First-principles data

| Crystal | Space group | Case | Method | Remark | Result |
|---|---|---|---|---|---|
| B11 TiAu | P4/nmm | Sn substituting for Ti, 1 in 16 | r2SCAN+SOC | - | near-Fermi-level density of states (DOS, window half-width ≈ 0.4 eV) 0.548 states/eV per atom |
| L12 Fe3Ge | - | Sc-on-Fe substitution (Sc(Fe)), 1 in 24 | SOGGA | - | near-Fermi-level density of states (DOS, window half-width ≈ 0.4 eV) 0.872 states/eV per atom; spin polarisation in the vicinity of the Fermi level -33.41 %; total magnetic moment per cell 50.96 μ_B; maximum atom-resolved spin moment 2.354 μ_B |
| Co5FeMn2B4 | Cm | neutral Mn antisite on the Co site (Mn(Co)) (site 4 of 5), 36-atom cell | optPBE-vdW | - | near-Fermi-level density of states (DOS, window half-width ≈ 0.4 eV) 0.957 states/eV per atom; spin polarisation in the vicinity of the Fermi level -12.48 %; total magnetic moment per cell 26.55 μ_B; maximum atom-resolved spin moment 2.008 μ_B |
| Ru2YCP | C2/c | La-on-Y substitution (La(Y)), 1 in 6 | HSE12s | - | near-Fermi-level density of states (DOS, window half-width ≈ 0.4 eV) 0.275 states/eV per atom |
| Ta2Sr3O7 | I4/mmm | neutral vacant O site (Va(O)) (site 3 of 3), 24-atom cell | optPBE-vdW | - | near-Fermi-level density of states (DOS, window half-width ≈ 0.4 eV) 0.308 states/eV per atom |
| Zr6IrTe2 | P31m | - | r2SCAN+rVV10 | - | near-Fermi-level density of states (DOS, window half-width ≈ 0.4 eV) 0.628 states/eV per atom |
| Rh3ScSi7 | R-3c | - | vdW-DF3-opt1 | - | near-Fermi-level density of states (DOS, window half-width ≈ 0.4 eV) 0.227 states/eV per atom |
| MoTaSe3Te | Pmm2 | - | HSE06 | doubtful: the cell's symmetry or starting geometry may have kept it from a lower structure | near-Fermi-level density of states (DOS, window half-width ≈ 0.4 eV) 0.425 states/eV per atom |
| PdPtHfSc | F-43m | neutral Sc antisite on the Hf site (Sc(Hf)), 32-atom cell | PBEsol | - | near-Fermi-level density of states (DOS, window half-width ≈ 0.4 eV) 0.803 states/eV per atom |
| A15 Mo3Ge | - | Fe-on-Mo substitution (Fe(Mo)), 1 in 24 | r2SCAN | - | near-Fermi-level density of states (DOS, window half-width ≈ 0.4 eV) 0.502 states/eV per atom; spin polarisation in the vicinity of the Fermi level 1.65 %; total magnetic moment per cell 2.857 μ_B; maximum atom-resolved spin moment 2.775 μ_B |
| AlIn2N2As | Imm2 | neutral interstitial F atom (F(i)), 30-atom cell | r2SCAN | - | near-Fermi-level density of states (DOS, window half-width ≈ 0.4 eV) 0.086 states/eV per atom |
| Zr4AlC2Sb | P-6m2 | - | r2SCAN+D3(BJ)-ATM+SOC | - | near-Fermi-level density of states (DOS, window half-width ≈ 0.4 eV) 0.391 states/eV per atom |
| In4Ni2Sc3 | P-6 | Pb-on-In substitution (Pb(In)) (11-fold site), 1 in 12 | HSE06 | - | near-Fermi-level density of states (DOS, window half-width ≈ 0.4 eV) 0.261 states/eV per atom |
| Ni7Mn2Y3 | C2/m | Co-on-Mn substitution (Co(Mn)), 1 in 6 | HSEsol | - | near-Fermi-level density of states (DOS, window half-width ≈ 0.4 eV) 0.396 states/eV per atom; spin polarisation in the vicinity of the Fermi level -21.63 %; total magnetic moment per cell 24.23 μ_B; maximum atom-resolved spin moment 3.817 μ_B |
| SnGe5 | P21/m | - | r2SCAN+SOC | - | near-Fermi-level density of states (DOS, window half-width ≈ 0.4 eV) 0.042 states/eV per atom |
| ZnAg4Ba | P-6m2 | - | optB86b-vdW | - | near-Fermi-level density of states (DOS, window half-width ≈ 0.4 eV) 0.422 states/eV per atom |
| delta-Al3Pd2 | P-3m1 | Pb-on-Pd substitution (Pb(Pd)), 5.56% Pb | MS-B86bl | - | near-Fermi-level density of states (DOS, window half-width ≈ 0.4 eV) 0.218 states/eV per atom |
| Bi2AgIrO8 | P2/m | - | vdW-DF2 | - | near-Fermi-level density of states (DOS, window half-width ≈ 0.4 eV) 0.539 states/eV per atom |
| Bi2Te3-type indium sesquitelluride | R-3m | Ru-on-In substitution (Ru(In)), 1 in 14 | rVV10 | - | near-Fermi-level density of states (DOS, window half-width ≈ 0.4 eV) 0.429 states/eV per atom |
| NbCs2Br2I4 | I4/mmm | - | HSE03 | - | near-Fermi-level density of states (DOS, window half-width ≈ 0.4 eV) 0.404 states/eV per atom |
| GaCuHfSc | F-43m | neutral Sc antisite on the Cu site (Sc(Cu)), 32-atom cell | r2SCAN+D3(BJ)-ATM | - | near-Fermi-level density of states (DOS, window half-width ≈ 0.4 eV) 0.593 states/eV per atom; spin polarisation in the vicinity of the Fermi level 10.81 %; total magnetic moment per cell 9.201 μ_B; maximum atom-resolved spin moment 0.932 μ_B |
| Nb2Pd | P4/nmm | Ag substituting for Pd, 1 in 8 | r2SCAN+D3(BJ)-ATM | - | near-Fermi-level density of states (DOS, window half-width ≈ 0.4 eV) 0.782 states/eV per atom |
| Co3AsO8 | R-3m | - | HSE06 | doubtful: the run may have ended in a false, metastable or unconverged electronic or spin state | near-Fermi-level density of states (DOS, window half-width ≈ 0.4 eV) 0.129 states/eV per atom; spin polarisation in the vicinity of the Fermi level -98.92 %; maximum atom-resolved spin moment 0.399 μ_B |
| Sn2InAg7Au2 | P3m1 | neutral interstitial N atom (N(i)), 48-atom cell | HSE06 | - | near-Fermi-level density of states (DOS, window half-width ≈ 0.4 eV) 0.249 states/eV per atom |
| TaTi2Sb | P42/mmc | neutral Sb antisite on the Ta site (Sb(Ta)), 32-atom cell | r2SCAN+SOC | - | near-Fermi-level density of states (DOS, window half-width ≈ 0.4 eV) 1.004 states/eV per atom |
| ordered RhZn2Ge0.5Si0.5 | P-6m2 | - | HSE06 | - | near-Fermi-level density of states (DOS, window half-width ≈ 0.4 eV) 0.160 states/eV per atom |
| Mo3TaSe8 | Pm | Bi-on-Mo substitution (Bi(Mo)) (site 3 of 3), 1 in 6 | BEEF-vdW | - | near-Fermi-level density of states (DOS, window half-width ≈ 0.4 eV) 0.402 states/eV per atom |
| W3Si5C8 | Cm | Al substituting for Si (site 5 of 5), 1 in 10 | HSE06 | - | near-Fermi-level density of states (DOS, window half-width ≈ 0.4 eV) 0.119 states/eV per atom |
| Pt3SnSSe7 | P3m1 | - | GFN1-xTB (tight binding) | - | near-Fermi-level density of states (DOS, window half-width ≈ 0.4 eV) 0.436 states/eV per atom |
| AuTi3C | Pm-3m | Si-on-C substitution (Si(C)), 1 in 8 | HISS | doubtful | near-Fermi-level density of states (DOS, window half-width ≈ 0.4 eV) 0.267 states/eV per atom |
| Pt5CaSb | P-1 | neutral vacant Ca site (Va(Ca)) (18-fold site), 42-atom cell | r2SCAN | - | near-Fermi-level density of states (DOS, window half-width ≈ 0.4 eV) 0.603 states/eV per atom |
| Mo2Ta4C5 | C2 | - | r2SCAN | - | near-Fermi-level density of states (DOS, window half-width ≈ 0.4 eV) 0.374 states/eV per atom; enthalpy of mixing ΔH_mix from the C2/m end members Mo6C5 and Ta6C5 -14.55 meV atom⁻¹ |